Calculated properties

We ran r2SCAN+rVV10 on the neutral Cu interstitial (Cu<sub>i</sub>) in MnAt<sub>2</sub> in C2/m, No. 12 (36-atom supercell, At-rich conditions) (remark: doubtful) and found that its formation energy is 2.55 eV. When a neutral O interstitial in CaZn4Ge3 in P4/mmm (32-atom cell, from the pure elements) is calculated with r2SCAN+D3(BJ), the formation energy is -0.53 eV. When a neutral B vacancy in CuB2SnO6 in P-1 (30-atom cell, from the pure elements) is calculated with vdW-DF-cx (remark: doubtful: it includes the strain energy of another functional's geometry), the formation energy is 9.06 eV. We ran r2SCAN+rVV10 on a neutral Co vacancy (site 1 of 3) in Co3Ni5 in Pmm2 (32-atom cell, Co-rich) (remark: doubtful: it includes the strain energy of another functional's geometry) and found that its formation energy is 1.88 eV. We ran PBEsol on a neutral vacant Mg site (Va<sub>Mg</sub>) in Ba<sub>2</sub>MgP<sub>2</sub> in Ibam, No. 72 (30-atom simulation cell, with respect to the elemental phases) and found that its formation energy is 2.67 eV. When a neutral Sb interstitial (Sb<sub>i</sub>) in Y<sub>5</sub>ScSb<sub>6</sub> in C2/m, No. 12 (36-atom simulation cell, with respect to the elemental phases) is calculated with HSE06 (remark: doubtful: it includes the strain energy of another functional's geometry), the formation energy is 3.53 eV. When a neutral vacant Pt site (Va<sub>Pt</sub>) (next to 6 Pt, 1 Sc and 7 Y) in Y<sub>5</sub>ScPt<sub>6</sub> in C2/m, No. 12 (24-atom simulation cell, with respect to the elemental phases) is calculated with HSE06 (remark: doubtful: it includes the strain energy of another functional's geometry), the formation energy is 2.22 eV. We ran AM05 on a neutral S interstitial in Ba4Bi2S in C2/m (28-atom cell, from the pure elements) (remark: doubtful: it includes the strain energy of another functional's geometry) and found that its formation energy is -1.90 eV. When a neutral vacant La site (Va<sub>La</sub>) in LiLaGe<sub>2</sub> in Pnma, No. 62 (32-atom simulation cell, with respect to the elemental phases) is calculated with r²SCAN, the formation energy is 3.67 eV. We ran HSE06 on a neutral O interstitial (O<sub>i</sub>) in PbZrO<sub>3</sub> in Imma, No. 74 (30-atom simulation cell, with respect to the elemental phases) and found that its formation energy is 3.45 eV. When a neutral vacant Y site (Va<sub>Y</sub>) (site 3 of 4) in Y<sub>6</sub>ScInN<sub>8</sub> in P2/m, No. 10 (32-atom simulation cell, with respect to the elemental phases) is calculated with HSE06 (remark: doubtful: it includes the strain energy of another functional's geometry), the formation energy is 10.92 eV. When a neutral vacant I site (Va<sub>I</sub>) (site 1 of 6) in InAlI<sub>4</sub> in P2<sub>1</sub>/m, No. 11 (24-atom simulation cell, with respect to the elemental phases) is calculated with r2SCAN+rVV10, the formation energy is 2.90 eV. When a neutral N interstitial (N<sub>i</sub>) in ZrWN in P4/nmm, No. 129 (24-atom simulation cell, with respect to the elemental phases) is calculated with HSE06 (remark: doubtful: it includes the strain energy of another functional's geometry), the formation energy is -3.24 eV. We ran PBEsol on a neutral vacant B site (Va<sub>B</sub>) in Pd<sub>6</sub>B in C2/c, No. 15 (42-atom supercell, B-rich conditions) (remark: doubtful) and found that its formation energy is 1.60 eV. We ran PET-OMAD-S (machine-learned potential) on a neutral Cs vacancy in Cs2MgCdBi2 in P-4m2 (24-atom cell, from the pure elements) and found that its formation energy is 1.44 eV. When a neutral Cu-on-Ga antisite defect (Cu<sub>Ga</sub>) in Mg<sub>4</sub>CuGa in C2/c, No. 15 (24-atom simulation cell, with respect to the elemental phases) is calculated with GAM (remark: doubtful: it includes the strain energy of another functional's geometry), the formation energy is 0.28 eV. We ran r²SCAN on a neutral Pt-on-Mg antisite defect (Pt<sub>Mg</sub>) in Mg<sub>2</sub>Pt<sub>9</sub>Ni in P4/mmm, No. 123 (48-atom simulation cell, with respect to the elemental phases) and found that its formation energy is 2.31 eV. We ran PET-OMAD-S (machine-learned potential) on a neutral Cu-on-Ir antisite defect (Cu<sub>Ir</sub>) in La<sub>2</sub>Ir<sub>2</sub>Cu in C2/m, No. 12 (30-atom simulation cell, with respect to the elemental phases) and found that its formation energy is 0.28 eV. We ran r2SCAN-L on a neutral vacant Sn site (Va<sub>Sn</sub>) in Si<sub>2</sub>GeSn in I2<sub>1</sub>2<sub>1</sub>2<sub>1</sub>, No. 24 (32-atom simulation cell, with respect to the elemental phases) (remark: doubtful: it includes the strain energy of another functional's geometry) and found that its formation energy is 3.03 eV. When a neutral Te-on-S antisite defect (Te<sub>S</sub>) (site 2 of 5) in ZrMo<sub>3</sub>S<sub>5</sub>Te<sub>3</sub> in P3m1, No. 156 (36-atom simulation cell, with respect to the elemental phases) is calculated with MACE-MPA-0 (machine-learned potential) (remark: doubtful: it includes the strain energy of another functional's geometry), the formation energy is 0.89 eV. When a neutral S-on-Mg antisite defect (S<sub>Mg</sub>) in BaMg<sub>2</sub>S<sub>3</sub> in Immm, No. 71 (30-atom simulation cell, with respect to the elemental phases) is calculated with r2SCAN+D3(BJ)-ATM, the formation energy is 4.73 eV. We ran PBEsol on a neutral vacant Hg site (Va<sub>Hg</sub>) (site 1 of 2) in MgHg<sub>2</sub>Zn<sub>5</sub>S<sub>8</sub> in P3m1, No. 156 (48-atom simulation cell, with respect to the elemental phases) and found that its formation energy is 2.15 eV. When a neutral In interstitial (In<sub>i</sub>) in InGa<sub>3</sub>Al<sub>2</sub>P<sub>6</sub> in C2, No. 5 (36-atom simulation cell, with respect to the elemental phases) is calculated with BEEF-vdW (remark: doubtful: it includes the strain energy of another functional's geometry), the formation energy is 4.54 eV. We ran mBEEF on a neutral vacant Al site (Va<sub>Al</sub>) in YbAl<sub>2</sub>Si<sub>2</sub> in P-3m1, No. 164 (30-atom simulation cell, with respect to the elemental phases) (remark: doubtful: it includes the strain energy of another functional's geometry) and found that its formation energy is 3.10 eV. We ran PET-OMAD-S (machine-learned potential) on a neutral vacant Ga site (Va<sub>Ga</sub>) (site 4 of 4) in Ga<sub>4</sub>AlAsSb<sub>4</sub> in Cm, No. 8 (30-atom simulation cell, with respect to the elemental phases) and found that its formation energy is 1.98 eV. We ran MACE-MPA-0 (machine-learned potential) on a neutral Pd vacancy in MgPdCuO4 in Imma (28-atom cell, from the pure elements) and found that its formation energy is 3.26 eV. We ran PET-MAD-S 1.6 (machine-learned potential) on a neutral Pt vacancy (site 1 of 5) in Mg4Pt5Sn6 in Cm (45-atom cell, from the pure elements) and found that its formation energy is 2.19 eV. When a neutral Sr vacancy in SrLaAg2Ge2 in P-3m1 (24-atom cell, from the pure elements) is calculated with r2SCAN+SOC (remark: doubtful: it includes the strain energy of another functional's geometry), the formation energy is 4.02 eV. When a neutral Ge interstitial (Ge<sub>i</sub>) in Ca<sub>2</sub>FeIr<sub>4</sub>Ge<sub>3</sub> in P-4m2, No. 115 (30-atom simulation cell, with respect to the elemental phases) is calculated with LDA (remark: not the ground state; doubtful: it includes the strain energy of another functional's geometry), the formation energy is 0.87 eV. When a neutral vacant Cd site (Va<sub>Cd</sub>) (site 3 of 3) in CsLiCd<sub>3</sub>O<sub>4</sub> in Cm, No. 8 (27-atom simulation cell, with respect to the elemental phases) is calculated with MACE-MPA-0 (machine-learned potential), the formation energy is 3.12 eV. We ran SevenNet-l3i5 (machine-learned potential) on a neutral Cr vacancy (6-fold site) in MgCr5S8 in I-4m2 (28-atom cell, from the pure elements) and found that its formation energy is 2.79 eV. We ran PBEsol on a neutral Ir-on-La antisite defect (Ir<sub>La</sub>) in La<sub>2</sub>FeIr<sub>4</sub>Ge<sub>3</sub> in P-4m2, No. 115 (30-atom simulation cell, with respect to the elemental phases) (remark: not the ground state) and found that its formation energy is 5.32 eV.